DFT results

formula; space group; case; functional; remark; E_vac − E_F [eV]
CuAuPd4; -; (110)-oriented slab, ~12 Å thick, outermost Au replaced by Cd; optPBE-vdW; -; 5.10
PdIr4Nb5 (110); P4/mmm, no. 123; 8.0 Å slab; LDA; -; 4.14
ordered ScIn0.8Ga0.2 (101); P4/mmm, no. 123; 9.4 Å slab; r2SCAN+SOC; -; 3.57
Y3Sb2S (10-10); P-3m1, no. 164; 14.4 Å slab; r²SCAN; -; 3.35
Pt3Cu2; P-3m1; (10-10) surface, 9.4 Å film; BEEF-vdW; -; 5.27
NiCo2 (110); I4/mmm, no. 139; 6.9 Å slab; r²SCAN; -; 4.53
CoFe3Ta2 (10-10); P63/mmc, no. 194; 12.2 Å slab; HSE03; -; 4.22
americium oxychloride (100); P4/nmm, no. 129; 5.9 Å slab; PBEsol; doubtful; 4.01
RuTi4 (10-10); R-3m, no. 166; 5.1 Å slab; HSE03; -; 3.37
Au4Pd2Sr (100); I4/mmm, no. 139; 10.4 Å slab; HSE06; -; 4.53
Ag2SbTe2Se (110); Cmc21, no. 36; 12.4 Å slab; PBEsol; -; 5.08
Bi2In2Au3 (001); C2/m, no. 12; 5.7 Å slab; PBEsol; -; 4.02
Mg2CuNiGe2; Ibam; (010) surface, 18.5 Å film; r2SCAN+rVV10; -; 3.81
Sn2IrRhBa (100); P4/nmm, no. 129; 9.2 Å slab; r²SCAN; -; 3.59
Cu4Au (101); I4/mmm, no. 139; 10.7 Å slab; PBEsol; -; 4.72
Ag2Cu2In; R-3m; (11-20) surface, 10.1 Å film; PBEsol; -; 4.19
RuSc4Mg3 (110); P4/mmm, no. 123; 6.8 Å slab; HSE06; -; 3.42
YZnGa3; -; (100) film, about 8 Å thick, with In for the outermost Ga; r²SCAN; -; 4.04
InZrSc2 (100); I4/mmm, no. 139; 13.1 Å slab; HSE06; -; 3.47
CrMo4V8 (110); C2/m, no. 12; 7.6 Å slab; r2SCAN+rVV10; -; 4.00
PtCs3O4 (100); I4/mmm, no. 139; 6.7 Å slab; PBEsol; -; 3.80
GaAgSc (10-10); P-62m, no. 189; 12.8 Å slab; r²SCAN; -; 3.94
In2Pd; -; (111)-oriented slab, ~7 Å thick, outermost In replaced by Zn; r²SCAN; -; 4.16
GaAgPd2 (110); P4/mmm, no. 123; 4.1 Å slab; mBEEF; doubtful; 4.42